{"compound": "NiMg2SO3", "space_group": "Amm2, #38", "method": "TPSS", "remark": "doubtful: it includes the strain energy of another functional's geometry", "Mg2NiO4–Mg2NiS4 mixing energy (Cmmm endmembers as reference) [meV per atom]": -13.24}